compound, system, functional, remark, 8 eV total electron ionisation (EI) cross-section [Å²], 10 eV total electron ionisation (EI) cross-section [Å²], 12 eV total electron ionisation (EI) cross-section [Å²], 15 eV total electron ionisation (EI) cross-section [Å²], 20 eV total electron ionisation (EI) cross-section [Å²], 30 eV total electron ionisation (EI) cross-section [Å²]
gaseous Nb(NH2), name: amidoniobium, binary-encounter-Bethe (BEB) theory on Hartree-Fock orbitals with an ωB97M-V threshold, not checked against measurements; Hartree-Fock's electronic state may differ from DFT's, 0.497, 1.45, 2.56, 3.98, 5.85, 7.86
gaseous AlH(AsH3), name: (arsine)hydridoaluminium, binary-encounter-Bethe (BEB) theory on Hartree-Fock orbitals with an ωB97M-V threshold, not checked against measurements, 0.275, 1.31, 2.42, 3.98, 6.53, 9.10